First-principles data

NiZnGaBi (P3m1); RPBE; density of states within about 0.2 eV of the Fermi energy 0.367 states/eV per atom; ⟨v$_{F}$⟩ 8.252 10⁵ m/s
titanium monosilicide (#65), (010) face, d$_{slab}$ = 4.1 Å; DFT (PBEsol); density of states within about 0.2 eV of the Fermi energy 0.533 states/eV per atom
MoRu (#187), (11$\bar{2}$0) face, d$_{slab}$ = 9.6 Å; revPBE; density of states within about 0.2 eV of the Fermi energy 1.024 states/eV per atom
AuIn, film with its surfaces parallel to the (110) planes, thickness of about 8 Å, with substitution of the outermost Au by Ag; DFT (PBEsol) (remark: doubtful); density of states within about 0.2 eV of the Fermi energy 0.342 states/eV per atom
Mn$_{2}$SbBi (#187), (11$\bar{2}$0) face, d$_{slab}$ = 4.2 Å; PW91; density of states within about 0.2 eV of the Fermi energy 0.678 states/eV per atom; degree of spin polarisation around E$_{F}$ 3.35 %; maximum spin magnetic moment on a single atom 3.391 μB
ordered TiSi$_{0.5}$Ge$_{0.5}$ (#12), (100) face, d$_{slab}$ = 4.4 Å; DFT (PBE); density of states within about 0.2 eV of the Fermi energy 0.532 states/eV per atom
Nb$_{2}$W$_{2}$Mo (#12); AM05; density of states within about 0.2 eV of the Fermi energy 0.507 states/eV per atom
ordered Ta$_{0.5}$Nb$_{0.5}$C, film with its surfaces parallel to the (10$\bar{1}$0) planes, thickness of about 8 Å, with substitution of the outermost C by Ge; DFT (PBE); density of states within about 0.2 eV of the Fermi energy 0.795 states/eV per atom
Mo$_{5}$As$_{4}$ (#87); DFT (PBEsol); density of states within about 0.2 eV of the Fermi energy 0.468 states/eV per atom
PdNiSi$_{2}$ (#11), (010) face, d$_{slab}$ = 5.1 Å; DFT (PBE) (remark: doubtful); density of states within about 0.2 eV of the Fermi energy 0.370 states/eV per atom
alpha-titanium (#194), (11$\bar{2}$0) face, d$_{slab}$ = 8.8 Å; WC (remark: doubtful); density of states within about 0.2 eV of the Fermi energy 1.097 states/eV per atom
epsilon-Cu$_{3}$Sn (#59); DFT (PBEsol); density of states within about 0.2 eV of the Fermi energy 0.269 states/eV per atom
TiCuAl$_{2}$ (#123), (110) face, d$_{slab}$ = 4.0 Å; DFT (PBEsol); density of states within about 0.2 eV of the Fermi energy 0.974 states/eV per atom
ordered Zr$_{0.2}$Ti$_{0.8}$N (#87), (001) face, d$_{slab}$ = 8.6 Å; DFT (PBE); density of states within about 0.2 eV of the Fermi energy 0.466 states/eV per atom
Au3CuSn4 (C2/m), (100) surface, 5.4 Å film; PBE+D3; density of states within about 0.2 eV of the Fermi energy 0.479 states/eV per atom
1T-titanium diselenide; DFT-LDA; density of states within about 0.2 eV of the Fermi energy 0.333 states/eV per atom; ⟨v$_{F}$⟩ 4.281 10⁵ m/s